{"formula": "adsorbate-free W (110) facet", "case": "surface W atom (bonded to 10 W, and to 2 C and Ni of the adsorbate; level with the adsorbate-free surface's top heavy atom) beside the adsorbed product of the step Ni(CO)4 → Ni(CO)3* + CO*, surface coverage 0.88 nm⁻²", "xc": "r2SCAN on r2SCAN+rVV10 geometries", "remark": "the product may have lower forms", "Bader charge of W (ground state) [e]": 0.33, "Bader charge of W (with the core hole, counting its charge) [e]": -0.27}